Calculated properties

PBEsol run on Au4La3Sr (P4/mmm, no. 123), neutral Sr-on-La antisite (site 2 of 3), 32-atom supercell, referenced to the pure elements finished: defect formation enthalpy ΔHf = -0.01 eV